1. LaCuO3 (R-3c), +1.2% uniaxial strain along [11-20]: MS2 density of states within about 0.2 eV of the Fermi level 0.255 states/eV per atom